Calculated properties

Calculations on the gas-phase dissociative electron attachment e⁻ + GeF2(NH2)2 → GeF2(NH2)⁻ + NH2 with CCSD(T)//ωB97X-D3(BJ) (remark: not checked against measurements) yield a 0 K thermochemical limit for the reaction of 1.10 eV.

Calculations on a free-standing (001) slab of polar orthorhombic (Pca21) HfO2 with 6 cation layers (polar c axis, -3% in-plane biaxial strain, 1 OH⁻ on the P+ face and 1 H⁺ on the P− face per 25 Å²) with HSE06 on r2SCAN+rVV10 geometries (remark: not checked against measurements; rough, as the bare film leaves this phase) yield a total-energy change per pair of compensating surface charges, relative to the bare film, with H2O consumed (negative if favored) of -0.454 eV.

Calculations on one ruthenium atom on free-standing monolayer 1H-WS2 with oxygen in place of one sulfur of the upper face (adsorption site on approach from below) with r2SCAN+rVV10 (remark: this method missed its lab check) yield an atom height above the monolayer mid-plane of -2.74 Å.

With transition-state theory on rev-vdW-DF2//r2SCAN+rVV10, we obtain for the reaction [C5H4N]* + Ru(tmm)(CO)3 → [C5H4N]Ru(tmm)(CO)2* + CO (Ru(tmm)(CO)3 = tricarbonyl(trimethylenemethane)ruthenium) at a full inhibitor layer of pyridine (bound by pyridine → C5H4N* + ½ H2; 4.7 per nm²) on clean (110) surface of tungsten (1.48 nm² periodic slab, gas held at 10 Pa) (remark: not checked against measurements; from a constrained structure, not a true saddle; other bonds change too; the final products' energy is unknown; with estimated vibrations) a lg(r_net / s⁻¹) per site, competing pathways excluded, T = 150 °C of -33.4, a lg(r_net / s⁻¹) per site, competing pathways excluded, T = 250 °C of -27.6 and a lg(r_net / s⁻¹) per site, competing pathways excluded, T = 350 °C of -23.7.

Calculations on thermal Mo ALD (Mo(N(CH3)2)4 + HCOOH) on Mo(321) (doses: 10 Pa for 2 s then 100 Pa for 10 s, with 5 s purges) with a mean-field microkinetic model on rev-vdW-DF2 (worse than guessing on published processes) (remark: this model missed its lab check; every site acts as a step edge in the model; the model has no sink for the precursor's carbon, so any that stays limits growth; saturation is unsure, as dense layers rebuild the surface; rests on which adsorbates are assumed to crowd each other; the precursor may go on decomposing, so the real window may end far lower; the film may be impure) yield a T_low of the atomic layer deposition window, scanned from 50 to 400 °C of 350 °C.

Calculations on Na_Si in 4H-carborundum (space group #186) (2a site, 4-fold coordinated by C, average neighbour distance 1.88 Å, at the chemical potentials giving the lowest formation energy, μ_Na = 0 eV and μ_Si = -0.59 eV referenced to the elements) with r2SCAN with HSE06 band edges (remark: not converged with the cell's size; not checked against measurements) yield a defect formation energy ΔH_D,q (q = 0, E_F = E_V) of 6.31 eV, a defect formation energy ΔH_D,q (q = -1, E_F = E_V) of 7.93 eV, a defect formation energy ΔH_D,q (q = -2, E_F = E_V) of 9.98 eV and an energy of defect formation with the Fermi level at the gap centre of 6.31 eV.

Calculations on the gas-phase silylation reaction Al(CH3)2Cl + SiH2Cl2 → Al(SiHCl2)(CH3)2 + HCl with ωB97M-V//ωB97X-D3(BJ) yield a transmission coefficient κ (Eckart tunneling, highest TS, 100 °C) of 1, a transmission coefficient κ (Eckart tunneling, highest TS, 200 °C) of 1, a transmission coefficient κ (Eckart tunneling, highest TS, 300 °C) of 0.99 and a transmission coefficient κ (Eckart tunneling, highest TS, 400 °C) of 0.99.

Calculations on an adsorbed manganese cluster of 5 atoms on clean GaN(10-10) (no reaction with the surface) with r2SCAN+rVV10 (remark: this method missed its lab check) yield an energy of the heaped or upright form less the flat-lying form of 1.38 eV.